Calculations on Sr2Bi2O2S3 (C2/m) with r²SCAN with spin–orbit coupling yield an undoped electrical conductivity over relaxation time at 900 K of 0.0026 ×10¹⁸ per Ω m s.
Calculations on Rb2UO4 (I4/mmm) with r2SCAN yield a nearest-neighbour U–O distance of 1.93 angstrom and a nearest-neighbour Rb–O distance of 2.90 angstrom.
With r2SCAN, we obtain for Ruddlesden–Popper Ba3Sn2O7 (T/K = 600) a median mean free path of heat-carrying phonons of 16 nm, a median speed of heat-carrying phonons of 2.9 km/s and a median heat-carrier lifetime of 5.6 ps.
With HSE06 with spin–orbit coupling, we obtain for hole-type charge carriers in stannite Ag2CdGeSe4 a maximum PF/τ at room temperature of 14 ×10¹⁰ W/(m K² s), a maximum PF/τ at 600 K of 40 ×10¹⁰ W/(m K² s) and a maximum PF/τ at 900 K of 60 ×10¹⁰ W/(m K² s).
With r2SCAN, we obtain for Sr6ScGa(BO3)6 (R-3) (T/K = 300) a lattice thermal conductivity of 2.7 W/(m·K), a lattice contribution to thermal conductivity in the isotopically pure limit of 2.7 W/(m·K), a lattice contribution to the thermal conductivity with 100 nm grains of 2.1 W/(m·K), a phonon thermal diffusivity Dph of 1.1 mm²/s, a CV of 2.35 MJ/(m³ K) and an anharmonic linewidth/frequency (heat-capacity-weighted, %) of 2.2.
Calculations on electrons as charge carriers in Ba2UO2(PO4)2 (P-1) with r²SCAN with spin–orbit coupling (remark: The electrons are so heavy that they may hop rather than move in bands, which the calculation assumes) yield a thermopower at 600 K for a doping level of 1e+18 cm⁻³ of -786 uV/K, a thermopower at 600 K for a doping level of 1e+19 cm⁻³ of -587 uV/K, a thermopower at 600 K for a doping level of 1e+20 cm⁻³ of -388 uV/K and a thermopower at 600 K for a doping level of 1e+21 cm⁻³ of -182 uV/K.
Calculations on RbZnBP2O8 (P-1) with r2SCAN yield an E_hull of 0.0 meV/atom, a cohesion energy of 5.33 eV per atom and a crystal density of 3.30 g/cm3. Measurements on it find a density of 3.304 g/cm³ (triclinic, calculated from X-ray cell).
Calculations on Heusler MgPd2Sb with r2SCAN yield a phonon energy at 50% accumulation of the 77 K electrical resistivity of 5.7 meV.
Calculations on electrons as charge carriers in Sr2SnF8 (C2/m) with HSE06 with spin–orbit coupling yield a thermopower at room temperature for a doping level of 1e+18 cm⁻³ of -452 uV/K, a thermopower at room temperature for a doping level of 1e+19 cm⁻³ of -258 uV/K, a thermopower at room temperature for a doping level of 1e+20 cm⁻³ of -96 uV/K and a thermopower at room temperature for a doping level of 1e+21 cm⁻³ of -23 uV/K.
Calculations on MgCd3Te4 (P-43m) (at 300 K) with r²SCAN+rVV10 yield a cubic force at classical thermal amplitudes (% of harmonic) of 23, a percent 4-phonon contribution to τ⁻¹ of heat-carrying phonons of 30 and an off-diagonal contribution to lattice thermal conductivity in percent of 2.
Calculations on BaMnS2 (Cmcm) with r²SCAN+rVV10 yield a vib. free energy (50 K) of 31 meV/atom, a vib. free energy (100 K) of 26 meV/atom, a vib. free energy (200 K) of 6 meV/atom, a vib. free energy (298 K) of -25 meV/atom, a vib. free energy (600 K) of -164 meV/atom and a vib. free energy (1000 K) of -407 meV/atom.
Calculations on Na3AuS2 (R-3c) with r2SCAN yield a Na RMS displacement per axis at 298 K of 0.145 angstrom, an Au RMS displacement per axis at 298 K of 0.120 angstrom and a S RMS displacement per axis at 298 K of 0.125 angstrom.